First-principles data

r2SCAN run on Si(110)/SiO2/HfO2 system, Si dangling bond (backed by three Si, a centre of the Pb family) with added H near the interface, at a depth of 0.9 Å in Si, measured from interface 1 between its upper (110) face and SiO2 (remark: one site in one model; a lower structure may be missing; the same calculation in HSE06 missed its lab check) finished: E_bind of H (isolated-atom reference, positive = stable against loss of the atom), same charge 0 with and without the atom = 3.01 eV, energy required to remove H as a free atom with E_F at the top of the Si valence band = 2.93 eV, BE relative to gas-phase atomic H (E_F = (E_C + E_V)/2 of Si, positive = favorable binding) = 3.01 eV, BE relative to gas-phase atomic H (E_C − E_F = 0 in Si, positive = favorable binding) = 3.01 eV
HSE06 run on N on Si's site with added H near the interface of pseudomorphic Si0.75Ge0.25 on Si(001), 7.2 Å into the Si from interface 1 (remark: one site in one model; not checked against measurements) finished: E_bind of H (isolated-atom reference, positive = stable against loss of the atom), same charge 0 with and without the atom = 2.91 eV, E_bind(H) (relative to the isolated atom, ε_F at the VBM of Si0.75Ge0.25, positive if exothermic) = 2.72 eV, hydrogen binding energy referenced to the isolated atom (Fermi energy at the center of the Si0.75Ge0.25 bandgap, positive if favorable) = 2.91 eV, binding energy relative to an isolated H atom with the Fermi level at the conduction band minimum of Si0.75Ge0.25 (positive = bound) = 2.63 eV
HSE06 run on C on O's site with added H near the interface of amorphous HfO2 on amorphous InGaZn4O7, 0.2 Å into the amorphous HfO2 from interface 1 (remark: one site in one model; includes a wider rearrangement of the stack; the passivant doesn't stay bonded at the defect; not checked against measurements) finished: E_bind of H (isolated-atom reference, positive = stable against loss of the atom), same charge +4 with and without the atom = 1.07 eV, E_bind of H (isolated-atom reference, positive = stable against loss of the atom), same charge +3 with and without the atom = 2.68 eV, E_bind of H (isolated-atom reference, positive = stable against loss of the atom), same charge +2 with and without the atom = 2.00 eV, E_bind of H (isolated-atom reference, positive = stable against loss of the atom), same charge +1 with and without the atom = 3.10 eV, energy gain on capture of a free H atom (positive if bound), Fermi level at the a-InGaZn4O7 conduction band minimum = 2.48 eV
r2SCAN run on substitutional O on the C site with added H near the SiO2/4H-SiC{0001} interface, distance from interface 1 4.2 Å, within 4H-SiC, (0001) Si-face in contact with SiO2 (remark: one site in one model; not checked against measurements) finished: E_bind of H (isolated-atom reference, positive = stable against loss of the atom), same charge +2 with and without the atom = -0.31 eV, E_bind of H (isolated-atom reference, positive = stable against loss of the atom), same charge +1 with and without the atom = 2.40 eV, E_bind of H (isolated-atom reference, positive = stable against loss of the atom), same charge 0 with and without the atom = 1.98 eV, H binding energy E_B w.r.t. the free atom in the p-type limit (E_F at the VBM of 4H-SiC, positive means bound) = 1.01 eV, H binding energy E_b (free-atom reference, positive if bound, E_F at 4H-SiC midgap) = 2.31 eV, energy gain on capture of a neutral H atom from vacuum (Fermi level at the 4H-SiC conduction-band minimum, positive if exothermic) = 2.08 eV
r2SCAN run on an O vacancy with added H near the interface of orthorhombic Hf0.5Zr0.5O2(100) on amorphous SiO2, 5.7 Å into the amorphous SiO2 from interface 1 (remark: one site in one model; includes a wider rearrangement of the stack; not checked against measurements) finished: E_bind of H (isolated-atom reference, positive = stable against loss of the atom), same charge +1 with and without the atom = 3.03 eV, binding energy (positive if bound) relative to a free H atom (Fermi level at mid-gap of orthorhombic Hf0.5Zr0.5O2) = 2.73 eV
r2SCAN run on N dangling bond plus added H (two Si back-bonds) near the Si3N4/GaN polar-face interfaces, amorphous Si3N4 on GaN(0001) (Ga face), interface no. 1, 2.7 Å from the interface into the Si3N4 (remark: one site in one model; the carrier is trapped on other atoms nearby; a lower structure may be missing; a form with H as a separate proton is probably lower; not checked against measurements) finished: E_bind of H (isolated-atom reference, positive = stable against loss of the atom), same charge 0 with and without the atom = 4.71 eV, E_bind(H) (relative to the isolated atom, ε_F at the VBM of GaN, positive if exothermic) = 4.71 eV
HISS run on an O vacancy with added H near the interface of Al2O3 on As-terminated In0.5Ga0.5As(001), 2.8 Å into the amorphous Al2O3 from interface 1, the upper As-terminated (001) face of In0.5Ga0.5As against Al2O3 (remark: one site in one model; not checked against measurements) finished: E_bind of H (isolated-atom reference, positive = stable against loss of the atom), same charge 0 with and without the atom = 1.57 eV, E_bind(H) (relative to the isolated atom, ε_F at the VBM of In0.5Ga0.5As, positive if exothermic) = 3.01 eV, hydrogen binding energy referenced to the isolated atom (Fermi energy at the center of the In0.5Ga0.5As bandgap, positive if favorable) = 2.59 eV, binding energy relative to an isolated H atom with the Fermi level at the conduction band minimum of In0.5Ga0.5As (positive = bound) = 2.17 eV
r2SCAN run on regular Si–Si bond with a single additional H atom, near the SiO2/unstrained Si0.25Ge0.75(001) interface, depth in Si0.25Ge0.75 = 0.7 Å, relative to interface 2 (remark: one site in one model; the passivant doesn't stay bonded at the defect; the defect moves or rebonds away from this site; its rebonding leaves an atom further out short of a bond; not checked against measurements) finished: hydrogen binding energy referenced to the isolated atom (Fermi energy at the center of the Si0.25Ge0.75 bandgap, positive if favorable) = 1.41 eV, binding energy relative to an isolated H atom with the Fermi level at the conduction band minimum of Si0.25Ge0.75 (positive = bound) = 1.65 eV
HISS run on V_O–H complex near the a-HfO2/a-InGaZnO4 interface, 0.8 Å into the a-InGaZnO4 from interface 1 (remark: one site in one model; a nearby site is lower; a lower state of another sort isn't counted; includes a wider rearrangement of the stack; a lower structure may be missing; the passivant doesn't stay bonded at the defect; not checked against measurements) finished: E_bind of H (isolated-atom reference, positive = stable against loss of the atom), same charge +2 with and without the atom = 0.33 eV, binding energy of H relative to a free H atom (positive if bound), Fermi level at the VBM of amorphous InGaZnO4 = 6.52 eV, H binding energy with E_F at midgap of a-InGaZnO4 (free-atom reference, positive = bound) = 4.75 eV, energy gain on capture of a free H atom (positive if bound), Fermi level at the a-InGaZnO4 conduction band minimum = 2.97 eV
HSE06 run on P on Si's site with added H near the interface of SiO2 on Si(001), 7.8 Å into the Si from interface 1 (remark: one site in one model; the passivant doesn't stay bonded at the defect; not checked against measurements) finished: energy required to remove H as a free atom with E_F at the top of the Si valence band = 1.02 eV, BE relative to gas-phase atomic H (E_F = (E_C + E_V)/2 of Si, positive = favorable binding) = 1.08 eV, BE relative to gas-phase atomic H (E_C − E_F = 0 in Si, positive = favorable binding) = 1.64 eV
HISS run on an O vacancy with added H near the interface of amorphous Al2O3 on amorphous InGaZnO4, 2.0 Å into the amorphous Al2O3 from interface 1 (remark: one site in one model; the defect moves or rebonds away from this site; a lower structure may be missing; the passivant doesn't stay bonded at the defect; its depth differs with its charge; not checked against measurements) finished: E_bind of H (isolated-atom reference, positive = stable against loss of the atom), same charge +2 with and without the atom = 0.77 eV
HISS run on C on O's site with added H near the interface of amorphous Al2O3 on β-Ga2O3(-201), 0.8 Å into the β-Ga2O3 from interface 1 (remark: one site in one model; the defect moves or rebonds away from this site; the passivant doesn't stay bonded at the defect; an unsure charge correction; not checked against measurements) finished: E_bind of H (isolated-atom reference, positive = stable against loss of the atom), same charge +6 with and without the atom = 1.22 eV, binding energy (positive if bound) relative to a free H atom (Fermi level at the VBM of β-Ga2O3) = 5.83 eV, binding energy (positive if bound) relative to a free H atom (Fermi level at mid-gap of β-Ga2O3) = 3.15 eV
HSE06 run on an O vacancy with added H near the interface of amorphous HfO2 on amorphous SiO2 (model 2), 0.3 Å into the amorphous HfO2 from interface 1 (remark: one site in one model; not checked against measurements) finished: E_bind of H (isolated-atom reference, positive = stable against loss of the atom), same charge +1 with and without the atom = 3.98 eV, E_bind of H (isolated-atom reference, positive = stable against loss of the atom), same charge 0 with and without the atom = 1.70 eV, energy gain on capture of a free H atom (positive if bound), Fermi level at the a-HfO2 conduction band minimum = 3.43 eV
HSE06 run on an O vacancy with added H near the interface of HfO2 on Si(001), 2.7 Å into the amorphous HfO2 from interface 1, the upper (001) face of Si against HfO2 (remark: one site in one model; a nearby site is lower; a lower state of another sort isn't counted; not checked against measurements) finished: E_bind of H (isolated-atom reference, positive = stable against loss of the atom), same charge +1 with and without the atom = 3.60 eV
HSE06 run on V_O–H complex near the a-HfO2/a-Al2O3 interface, 1.9 Å into the a-HfO2 from interface 1 (remark: one site in one model; the defect moves or rebonds away from this site; a lower structure may be missing; the passivant doesn't stay bonded at the defect; a nearby site is lower; a lower state of another sort isn't counted; includes a wider rearrangement of the stack; not checked against measurements) finished: binding energy of H relative to a free H atom (positive if bound), Fermi level at the VBM of amorphous HfO2 = 3.91 eV, H binding energy with E_F at midgap of a-HfO2 (free-atom reference, positive = bound) = 1.14 eV
HSE06 run on Si on Ga's site with added H near the interface of Al2O3 on GaN(0001), 0.9 Å into the GaN from interface 1, the Ga face, (0001), of GaN against Al2O3 (remark: one site in one model; not checked against measurements) finished: binding energy relative to an isolated H atom with the Fermi level at the conduction band minimum of GaN (positive = bound) = 1.80 eV